Simulation summary

## rhombohedral Ca$_{3}$P$_{2}$O$_{8}$ (R$\bar{3}$m)
PBE results
remark: doubtful
electron effective mass: 1.45 m0